DFT results

When a Cl atom (bonded to Hf, and to Ni of the surface; one of 2 alike) of intact adsorbed HfCl4 on bare NiSi (010) substrate (Pnma axes, b < a, c) (coverage 0.89 per nm²) is calculated with r²SCAN+rVV10 (remark: the thin slab distorts; the surface is metastable, as it has a lower form), the d_Cl-Hf is 2.46 Å, the chlorine–nickel bond distance to the surface is 2.34 Å and the vertical position with respect to the top non-H surface atom prior to adsorption is 2.6 Å.